Computed values

Compound & Case & Method & Ground-state partial charge on Hf from Bader analysis [e] & Bader atomic charge q(Hf) in the core-hole final state, hole charge counted [e] \\
\hline
bare, unpassivated (-111) surface of the monoclinic polymorph of HfO2 & surface Hf atom (bonded to 6 O, and to O of the adsorbate; 1.3 Å below the adsorbate-free surface's top heavy atom) beside intact adsorbed AlMe2(OiPr), θ = 0.76 nm⁻² & r2SCAN on r2SCAN+rVV10 geometries & 2.66 & 2.79 \\